Calculated properties

We ran PBEsol on P_C (next to 6 V) in NbVC (P3m1, no. 156) (1 of 12 replaced) and found that its mean density of states in a window of roughly ±0.4 eV centred on EF is 0.648 states/eV per atom.
When Pb_Tl (site 1 of 2) in RbTl2InBr4 (P2/m, no. 10) (1 of 8 replaced) is calculated with HSE06 (remark: doubtful: it includes the strain energy of another functional's geometry), the ΔE_sub is 1.79 eV.
When S_Se (site 1 of 2) in Sc8As3PSe4 (R-3m, no. 166) (1 of 8 replaced) is calculated with r2SCAN, the lattice parameter a is 7.676 Å, the cell parameter along the c axis is 18.94 Å, the avg. dopant–NN distance (6 neighbors) is 2.763 Å and the relative change in volume per atom is -0.773 %.
We ran r2SCAN on a neutral Ga vacancy (next to 6 Hf and 8 Pd) in HfPd3Ga2 (P-3m1) (36-atom cell, from the pure elements) and found that its E_f is 2.00 eV.
We ran r2SCAN+D3(BJ) on a sheet of Sn2Mo2S5Se3 (Cm, no. 8) (2 ML) (remark: doubtful) and found that its ionization energy is 5.34 eV.
We ran r2SCAN on the (001) surface of PtAg8 (I4/mmm) (4.0 Å film) and found that its mean nearest-neighbor separation is 2.780 Å, its film thickness (nucleus to nucleus) is 2.171 Å and its minimum distance between any two atoms is 2.746 Å.
When the ScNiGa2 (001) surface (Cmcm, no. 63) (thickness t = 6.4 Å) is calculated with vdW-DF2, the work function Φ is 4.17 eV.
When chalcopyrite CdSiP2 is calculated with PET-OMAD-S (machine-learned potential), the atomic volume is 20.9 A^3/atom.
When the NbWMo2C2 (001) surface (P2_1, no. 4) (thickness t = 18.2 Å) is calculated with r2SCAN, the mean density of states in a window of roughly ±0.2 eV centred on EF is 0.578 states/eV per atom.
When CaPt4Ge2 (P4_2/mnm, no. 136) is calculated with HISS, the mean density of states in a window of roughly ±0.4 eV centred on EF is 0.317 states/eV per atom.
When Hf2Zr3Se4Te6 (Cm, no. 8) is calculated with r2SCAN+D3(BJ), the lattice parameter a is 24.20 Å, the lattice constant b is 3.889 Å, the cell parameter along the c axis is 9.454 Å, the mass per unit volume is 6.549 g/cm3, the mean nearest-neighbor separation is 2.755 Å and the lattice angle β of the conventional cell is 102.6 deg.
We ran HSE03+SOC on the LaRuGe3 (100) surface (I4mm, no. 107) (thickness t = 6.6 Å) (remark: doubtful: it includes the strain energy of another functional's geometry) and found that its γ_surf is 1.21 J/m2.
When In5Al3As8 (R3m, no. 160) is calculated with PBE0, the calculated widest DOS gap near the Fermi level EF is 1.681 eV and the calculated ε(lowest unoccupied) − ε(highest occupied) is 1.681 eV.
We ran PBEsol on a neutral Bi-on-Pt antisite in Pt2SnBi (P-6m2) (32-atom cell) and found that its mean density of states in a window of roughly ±0.4 eV centred on EF is 0.431 states/eV per atom.
When Au3Sn2Sb2 (C2/m, no. 12) is calculated with HSE06, the calculated energy gap is 0.00 eV.
When Co_Ni (next to 4 Fe and 8 Ni) in Fe4Pt4Ni5 (P-1, no. 2) (1 of 10 replaced) is calculated with PBEsol, the lattice parameter a is 3.671 Å, the lattice constant b is 6.859 Å, the cell parameter along the c axis is 6.860 Å, the avg. dopant–NN distance (12 neighbors) is 2.502 Å and the relative change in volume per atom is -0.070 %.
When Cd substituting for Au in AuCu2SbS4 (I-42m) (1 in 4) is calculated with r2SCAN, the lattice parameter a is 5.549 Å, the cell parameter along the c axis is 10.88 Å, the avg. dopant–NN distance (4 neighbors) is 2.550 Å and the relative change in volume per atom is 1.501 %.
When Si_C in Ti3AuC (Pm-3m, no. 221) (1 of 8 replaced) is calculated with HSE06, the mean density of states in a window of roughly ±0.4 eV centred on EF is 0.317 states/eV per atom.
We ran MGGAC on a (11-20) film of FrCrSe2 (≈8-Å-thick layer with the outermost Fr substituted by Cs, indices in the ordered crystal's lattice basis) and found that its net spin moment is 0.75 μB per atom.
When Ba2SrAu6 (P-31m, no. 162) is calculated with HSE06 (remark: doubtful: the average over energy may be far from the value at the Fermi level itself, and can even change the other way), the mean density of states in a window of roughly ±0.4 eV centred on EF is 0.284 states/eV per atom.
When V_C⁰ (site 2 of 3) in Ti5TaC5 (P-1, no. 2) (simulation box of 33 atoms) is calculated with PBEsol (remark: doubtful: it relaxed to a cell whose proportions differ from the given one's by over 8%), the mean density of states in a window of roughly ±0.4 eV centred on EF is 0.404 states/eV per atom.
When InGaSe2 (Pmma, no. 51) is calculated with GW (G0W0@r2SCAN), the calculated widest DOS gap near the Fermi level EF is 1.728 eV and the calculated ε(lowest unoccupied) − ε(highest occupied) is 1.728 eV.
When In4Se3S2 (C2/m, no. 12) is calculated with PBEsol, the incompressibility is 47 GPa.
We ran PBEsol+DMFT on V_Rh⁰ in Ir2RhAl3 (P4/mmm, no. 123) (simulation box of 24 atoms) and found that its maximum PM-phase persistent d-shell moment is 0.061 Bohr magnetons and its largest instantaneous d-shell magnetic moment is 1.120 Bohr magnetons.